r2SCAN+rVV10 gives Sr2Ag4SnBi3 [P-4m2] a D_calc of 8.29 g/cc.

DFT (r2SCAN) gives rhombohedral CeIr3 [R-3m] a D_calc of 16.7 g/cc.

DFT (r2SCAN) predicts that monoclinic Eu2GeS4 [P21/m] has a D_calc of 4.91 g/cc. As measured, it has a density of 4.8 g/cm³ (Sr2GeS4 type, X-ray density).

r2SCAN+rVV10 gives monoclinic BaAgAsSe3 [C2/m] a D_calc of 5.53 g/cc.

DFT (r2SCAN) gives Zr4NbZn5 [P4/mmm] (remark: elastically unstable) a D_calc of 7.29 g/cc.

r2SCAN+U predicts that rhombohedral BaMoF6 [R-3] (remark: elastically unstable) has a D_calc of 4.07 g/cc.

DFT (r2SCAN) predicts that hexagonal barium gallate [P6322] has a D_calc of 5.08 g/cc.

DFT (r2SCAN) predicts that rhombohedral Cu6Si [R-3m] (remark: elastically unstable) has a D_calc of 8.38 g/cc.